Calculations on AlSiP in P3m1 (ε$_{biax}$ = -3% in the (0001) plane) with r2SCAN yield a volume of 19.5 Å³ per atom.

Calculations on TiIrCoAl in F-43m (under an applied pressure of 12 GPa) with r2SCAN yield a softest optical mode frequency at q = 0 (negative if unstable) of 213.5 cm^-1.